Relaxed structures from a DFT study of the reaction SiH4* + Cl* → SiH3* + HCl* on Ir(111) precovered with 7.8 Cl per nm²

They can include metastable forms and reference structures, such as a clean host or a free molecule. Learned potentials proposed many of the starting structures, and made any amorphous part.

A slab (Cl8Ir96), relaxed in rev-vdW-DF2 with the first 64 atoms held:
104
Lattice="10.9144 0 0 -5.4572 9.4522 0 0 0 27.5" pbc="T T F"
Ir 1.364 0.788 6
Ir 4.093 0.788 6
Ir 6.822 0.788 6
Ir 9.55 0.788 6
Ir 0 3.151 6
Ir 2.729 3.151 6
Ir 5.457 3.151 6
Ir 8.186 3.151 6
Ir -1.364 5.514 6
Ir 1.364 5.514 6
Ir 4.093 5.514 6
Ir 6.822 5.514 6
Ir -2.729 7.877 6
Ir 0 7.877 6
Ir 2.729 7.877 6
Ir 5.457 7.877 6
Ir 0 0 8.228
Ir 2.729 0 8.228
Ir 5.457 0 8.228
Ir 8.186 0 8.228
Ir -1.364 2.363 8.228
Ir 1.364 2.363 8.228
Ir 4.093 2.363 8.228
Ir 6.822 2.363 8.228
Ir -2.729 4.726 8.228
Ir 0 4.726 8.228
Ir 2.729 4.726 8.228
Ir 5.457 4.726 8.228
Ir -4.093 7.089 8.228
Ir -1.364 7.089 8.228
Ir 1.364 7.089 8.228
Ir 4.093 7.089 8.228
Ir 0 1.575 10.456
Ir 2.729 1.575 10.456
Ir 5.457 1.575 10.456
Ir 8.186 1.575 10.456
Ir -1.364 3.938 10.456
Ir 1.364 3.938 10.456
Ir 4.093 3.938 10.456
Ir 6.822 3.938 10.456
Ir -2.729 6.301 10.456
Ir 0 6.301 10.456
Ir 2.729 6.301 10.456
Ir 5.457 6.301 10.456
Ir -4.093 8.665 10.456
Ir -1.364 8.665 10.456
Ir 1.364 8.665 10.456
Ir 4.093 8.665 10.456
Ir 1.364 0.788 12.684
Ir 4.093 0.788 12.684
Ir 6.822 0.788 12.684
Ir 9.55 0.788 12.684
Ir 0 3.151 12.684
Ir 2.729 3.151 12.684
Ir 5.457 3.151 12.684
Ir 8.186 3.151 12.684
Ir -1.364 5.514 12.684
Ir 1.364 5.514 12.684
Ir 4.093 5.514 12.684
Ir 6.822 5.514 12.684
Ir -2.729 7.877 12.684
Ir 0 7.877 12.684
Ir 2.729 7.877 12.684
Ir 5.457 7.877 12.684
Ir 0.007 0.011 14.899
Ir -1.349 2.357 14.899
Ir 4.1 2.374 14.899
Ir 6.814 2.35 14.908
Ir -2.721 4.737 14.899
Ir -0.008 4.713 14.908
Ir 2.744 4.72 14.899
Ir -4.077 7.083 14.898
Ir 1.372 7.101 14.899
Ir 4.086 7.077 14.908
Ir -2.736 9.44 14.908
Ir 0.016 9.446 14.899
Ir 8.205 0.006 14.953
Ir 1.384 2.369 14.953
Ir 5.476 4.732 14.953
Ir -1.345 7.095 14.953
Ir 0.03 1.579 17.146
Ir 2.728 1.585 17.076
Ir 5.486 1.582 17.063
Ir 8.203 1.554 17.079
Ir -1.336 3.944 17.063
Ir 1.381 3.917 17.079
Ir 4.123 3.942 17.146
Ir 6.821 3.948 17.076
Ir -2.698 6.305 17.146
Ir -0.001 6.311 17.076
Ir 2.757 6.308 17.062
Ir 5.474 6.28 17.079
Ir -1.347 8.643 17.079
Ir -4.064 8.671 17.063
Ir 1.394 8.668 17.146
Ir 4.092 8.674 17.076
Cl 4.073 0.768 18.98
Cl 8.168 3.132 18.98
Cl 1.344 5.494 18.98
Cl 5.437 7.857 18.98
Cl 0.224 1.696 19.46
Cl 4.316 4.059 19.46
Cl -2.505 6.422 19.46
Cl 1.588 8.785 19.46
